| Formula | Case | Functional | Remark | Result |
|---|---|---|---|---|
| BH3 adsorbed on Mo(110) precovered with 10.7 F per nm² | 1.12 nm² cell | optB88-vdW//rev-vdW-DF2 | the same calculation in rev-vdW-DF2 missed its lab check on clean surfaces; the layer rearranges into a higher form than its reference, and a lower one may exist; the layer has a lower arrangement that the search missed | adsorption energy (negative if bound) -2.34 eV; change in adsorption energy from the clean surface (positive if weaker) 0.47 eV |
| Si2Cl6 adsorbed on 4H-SiC(0001), with one OH on each top Si atom | coverage 1.02 per nm², intact | rev-vdW-DF2//r²SCAN+rVV10 | not checked against measurements; an idealized termination | adsorption energy (negative if bound) -0.42 eV |
| adsorbed HN(CH3)2 on Rh(111) | - | RPBE//rev-vdW-DF2 | the same calculation in rev-vdW-DF2 missed its lab check | adsorption energy (negative if bound) -0.42 eV; formation energy (against CH4(g), NH3(g) and H2(g)) 1.77 eV |
| SiI4 adsorbed on the α-quartz SiO2 (0001) surface (9.7 geminal silanols nm⁻²) | coverage 0.70 per nm², intact | ωB97M-V//r²SCAN+rVV10 | the same calculation in r2SCAN+rVV10 missed its lab check | adsorption energy (negative if bound) -0.63 eV |
| atomic Cl adsorbed on Al-terminated θ-CuAl2(001) precovered with 21.9 Cu per nm² | 1.46 nm² cell | RPBE//rev-vdW-DF2 | the same calculation in rev-vdW-DF2 missed its lab check on clean surfaces; the surface itself rearranges; the layer rearranges into a lower form than its reference; the layer has a lower arrangement that the search missed; the layer is metastable | adsorption energy (negative if bound) -3.37 eV; change in adsorption energy from the clean surface (positive if weaker) 0.21 eV |
| O3 adsorbate on a hydroxylated TiO2(001) anatase surface with a terminal OH coverage of 4.7 per nm² | coverage 0.78 per nm², intact | ωB97M-V//r²SCAN+rVV10 | not checked against measurements; the real surface's reconstruction is left out | adsorption energy (negative if bound) -0.29 eV |
| SiBr3N(CH3)2 adsorbed on Si-terminated NbSi2(10-12) | - | r²SCAN+rVV10//rev-vdW-DF2 | the same calculation in rev-vdW-DF2 missed its lab check | adsorption energy (negative if bound) -0.80 eV; formation energy (against CH4(g), NH3(g), SiH4(g), HBr(g) and H2(g)) -1.66 eV |
| CCl4 adsorbed on hydroxylated α-Al2O3(0001) with 15.3 × 10¹⁴ bridging OH per cm² | coverage 0.73 per nm², intact | rev-vdW-DF2//r²SCAN+rVV10 | not checked against measurements | adsorption energy (negative if bound) -0.37 eV |
| SiH2Br2 adsorbed on bare Cu(111) | coverage 1.14 per nm², intact | vdW-DF2 | the same calculation in r2SCAN+rVV10 missed its lab check; at best metastable, as a reacted form is lower in r2SCAN+rVV10 | adsorption energy (negative if bound) -0.32 eV |
| SiBr4 adsorption complex on an isolated two-dimensional MoS2 single layer | coverage 0.72 per nm², intact | HSE06-D3//r²SCAN+rVV10 | not checked against measurements | adsorption energy (negative if bound) -0.79 eV |
| cyclo[CH2CH2CH2CHCH] adsorbed on Si-terminated ZrSi2(021) (axes c < a < b) | - | r²SCAN+rVV10//rev-vdW-DF2 | the same calculation in rev-vdW-DF2 missed its lab check | adsorption energy (negative if bound) -1.50 eV; formation energy (against CH4(g) and H2(g)) 3.93 eV |
| iPrOH adsorbed on AlN(0001), with NH2 on three in four of the top Al atoms and NH3 on the rest | coverage 1.00 per nm², intact | ωB97M-V//r²SCAN+rVV10 | not checked against measurements; the slab has an unscreened polarization field | adsorption energy (negative if bound) -0.51 eV |